[SevenNet-l3i5 (machine-learned potential)] orthorhombic MgAg₅ in #38: cell volume per atom = 18.1 Å³/atom
[r2SCAN+D3(BJ)] orthorhombic SbPS₃ in #31: cell volume per atom = 23.0 Å³/atom
[r2SCAN] orthorhombic Hf₂ZrTiN₂ in #38: cell volume per atom = 14.8 Å³/atom
[PBEsol] trigonal BeCdZnTe₃ in #156: cell volume per atom = 27.9 Å³/atom
[AM05] Ga6PNAs3Sb in Pm: cell volume per atom = 21.3 Å³/atom
[SevenNet-l3i5 (machine-learned potential)] orthorhombic VRh₅ in #65: cell volume per atom = 14.1 Å³/atom
[r2SCAN] tetragonal Li₄LaSb₃O₈ in #107: cell volume per atom = 13.5 Å³/atom
[PET-OMat-S (machine-learned potential)] trigonal Co₂Ni₂Cu in #164: cell volume per atom = 11.0 Å³/atom